Simulation summary

When Sr2Ag5Zn5 in Pmmm is calculated with DFT-r2SCAN, the density of states within about 0.4 eV of the Fermi level is 0.415 states/eV per atom. We ran DFT-r2SCAN on Ge replacing As (Ge_As) (4-fold site) in Mg4PbP2As2 in P4/mmm (substituted fraction x = 1/8) and found that its density of states within about 0.4 eV of the Fermi level is 0.422 states/eV per atom. We ran optB88-vdW on Ag replacing Cu (Ag_Cu) in Ca4Cu in Cc (substituted fraction x = 1/6) and found that its density of states within about 0.4 eV of the Fermi level is 0.948 states/eV per atom. When a neutral Al-site vacancy (V_Al) in La3AuAl3Si2 in P31m (simulation box of 27 atoms) is calculated with DFT-r2SCAN, the density of states within about 0.4 eV of the Fermi level is 0.427 states/eV per atom. We ran DFT-PBEsol on P substituting for N in Hf3ZrN in Pm-3m (1 in 8) and found that its density of states within about 0.4 eV of the Fermi level is 0.812 states/eV per atom. When Fe replacing Si (Fe_Si) in A15 trichromium silicide (substituted fraction x = 1/8) is calculated with GAM, the density of states within about 0.4 eV of the Fermi level is 0.756 states/eV per atom, the spin polarisation near the Fermi level is -4.16 %, the net spin moment of the cell is 3.057 μB and the largest spin moment on one atom is 2.441 μB. When Ir3S8 in R-3 is calculated with TASK, the density of states within about 0.4 eV of the Fermi level is 0.214 states/eV per atom. We ran DFT-PBEsol on Co replacing Rh (Co_Rh) in Rh2ZnGe in P4/mmm (substituted fraction x = 1/16) and found that its density of states within about 0.4 eV of the Fermi level is 0.428 states/eV per atom. When Ga4AsBi3 in P-43m is calculated with DFT-PBEsol, the density of states within about 0.4 eV of the Fermi level is 0.102 states/eV per atom. We ran vdW-DF3-opt2 on a neutral Sc vacancy (site 2 of 2) in Sc3Pd12Sb in P4/mmm (32-atom cell) and found that its density of states within about 0.4 eV of the Fermi level is 0.703 states/eV per atom. We ran DFT-r2SCAN on Pd replacing Ni (Pd_Ni) (site 4 of 4) in RuCo7Ni4 in P3m1 (doped with 25% palladium) and found that its density of states within about 0.4 eV of the Fermi level is 0.895 states/eV per atom, its spin polarisation near the Fermi level is -53.31 %, its net spin moment of the cell is 15.08 μB and its largest spin moment on one atom is 1.949 μB. We ran DFT-r2SCAN on Cd replacing Sn (Cd_Sn) (10-fold site) in In3Au3PdSn2 in P3m1 (substituted fraction x = 1/8) and found that its density of states within about 0.4 eV of the Fermi level is 0.319 states/eV per atom.